Simulation summary

Calculations on interstitial H near the interface of nitrided SiO2 on the polar faces of 4H-SiC (1.2 Å into the amorphous SiO2 from interface 2, the C face, (000-1), of 4H-SiC against nitrided SiO2, bonded to 1 N at charge +1, bonded to 1 O at charge -1, Fermi level at the VBM of 4H-SiC, against H2 molecules) with HSE (remark: one site in one model; the H stays a proton, with its electrons on the stack's own atoms; not checked against measurements) yield a formation energy (charge 0) of 0.76 eV and a formation energy (charge -1) of 2.62 eV.
Calculations on C15 ZrMo2 (space group Fd-3m, no. 227) with RPBE + Boltzmann transport (remark: the same calculation in r2SCAN missed its lab check) yield a phonon-limited resistivity at 295 K of 13.5 μΩ cm, a phonon-limited resistivity at 373 K of 17.5 μΩ cm and a phonon-limited resistivity at 673 K of 32.8 μΩ cm.
With dielectric-dependent range-separated hybrid r²SCAN, we obtain for a same-side Se divacancy in free-standing single-layer 1T-HfSe2 (remark: a shallow level, mostly set by the cell's size; depends on the cell's size; an unsure charge correction; such values missed their lab check) a transition level above valence band (+2/+1) of 1.20 eV, a transition level below conduction band (+2/+1) of 0.85 eV and a transition level relative to the vacuum level (+2/+1) of -5.29 eV.
With DD-RSH-CAM, we obtain for antimony at the tellurium position in ZnTe (zinc telluride) (space group F-43m, no. 216) (remark: spin-orbit coupling matters here, and is left out; not converged with the cell's size; a lower state may be missing; a charge may not be stable; this method missed its lab check) a transition level above valence band (+1/0) of 0.05 eV and a transition level below conduction band (+1/0) of 2.75 eV.
With RPBE//rev-vdW-DF2, we obtain for CH3CO* dissociation to CH3C* + O* at the (111) surface of platinum an activation barrier from the adsorbed reactant of 2.26 eV.
Calculations on the reaction Hf(NMe2)4 → HfC8H24N4* (in which the surface's N-Si bond parts; Hf(NMe2)4 = tetrakis(dimethylamido)hafnium) on NH2/NH-terminated amorphous Si3N4 (4.3 NH2/nm², 4.3 NH/nm²) (simulation cell cross-section 1.16 nm²) with optB88-vdW//r²SCAN+rVV10 (remark: r2SCAN+rVV10 missed its lab check on barriers; its edge-sharing tetrahedra may be unusually reactive; one patch of a glass that a learned potential made; the slab has a lower form) yield a transition-state energy (relative to the separated reactants) of -0.04 eV.
Calculations on gaseous GaCl(OCH2CF3) (name: chloro(2,2,2-trifluoroethoxo)gallium) with ωB97M-V//ωB97X-D3(BJ) (remark: not checked against measurements) yield an adiabatic electron affinity of 3.18 eV.
With LAK on r²SCAN geometries, we obtain for an O atom (bonded to 1 In, 1 Ga and 2 Zn at 1.85 to 2.51 Å) in amorphous InGaZnO4 of low density (5.24 g/cm³) (defect-free, quenched sample 6) (remark: such values missed their lab check; a learned potential made the glass) a quadrupole coupling C_Q of ¹⁷O of 1.44 MHz.